First-principles data

r2SCAN+rVV10 predicts that the reaction N-H* + SiMe3(NMe2) → N-SiMe3* + HNMe2 (first ligand exchange) on β-Si₃N₄ (0001) surface with NH₂ and NH densities of 6.0 and 6.0 nm⁻², respectively (A = 1.50 nm² per surface cell) has a length of the new Si-N bond in the product of 1.72 Å.